Calculated properties

Li2InScSSe3 (space group P1), on the lattice of Li2InAlSSe3 / PBEsol (remark: doubtful) / hole mass (harmonic mean over directions): 0.962 m_e
Sb2AgTe4 (space group P3m1) / rev-vdW-DF2 / density of states within about 0.2 eV of the Fermi level: 0.488 states/eV per atom
C28H14O6 (space group P21/c), at p = 4 GPa / MVS / electron effective mass: 1.91 electron masses
ordered Sn1.5Si1.5N4 (space group Pm) / HSE06 / onset of strong absorption (10 per μm): 4.355 eV / reflectance at 589 nm: 13.50 % / refractive index at 589 nm: 2.162 / extinction coefficient at 589 nm: 0.000 / refractive index at 193 nm: 2.349 / extinction coefficient at 193 nm: 0.668